DFT results

WC predicts that MnB3 in C2/m has a density of states within about 0.4 eV of the Fermi energy of 0.357 states/eV per atom, a near-EF spin polarization of -2.61 % and a largest local spin magnetic moment μ_spin of 0.927 Bohr magnetons. MS-B86bl gives Nb2Co(101) in I4/mcm (slab thickness = 9.6 Å) a computed band gap of 0.00 eV.